First-principles data

Formula & Symmetry & Theory & Remark & Result \\
\hline
Ge5SnS5Te & P3m1 & r2SCAN+rVV10 & doubtful: it relaxed to a cell whose proportions differ from the given one's by over 8% & lowest optical phonon frequency at Γ (imaginary shown as negative) 16.25 cm^-1 \\
BeHg4S3Te2 & R3m & r²SCAN & - & lowest optical phonon frequency at Γ (imaginary shown as negative) 17.97 cm^-1 \\
MnCo5As & P4/mmm & r²SCAN & doubtful: it relaxed to a cell whose proportions differ from the given one's by over 8% & lowest optical phonon frequency at Γ (imaginary shown as negative) 120.5 cm^-1 \\
Li3TbBi2 & P-3m1 & r²SCAN & - & lowest optical phonon frequency at Γ (imaginary shown as negative) 67.93 cm^-1 \\
NiAuPb2 & P-3m1 & r²SCAN & - & lowest optical phonon frequency at Γ (imaginary shown as negative) 76.53 cm^-1 \\
BaAs2N & C2/m & r²SCAN & - & lowest optical phonon frequency at Γ (imaginary shown as negative) 59.13 cm^-1 \\
In2Ga3AlAs6 & Pmm2 & GGA-PBEsol & - & lowest optical phonon frequency at Γ (imaginary shown as negative) 44.73 cm^-1; κ_l,avg (300 K) 14.78 W m⁻¹ K⁻¹; average lattice thermal conductivity of the isotopically pure crystal at 300 K 14.86 W m⁻¹ K⁻¹ \\
TiCr5 & C2/m & PET-OMat-S (machine-learned potential) & - & lowest optical phonon frequency at Γ (imaginary shown as negative) 201.4 cm^-1 \\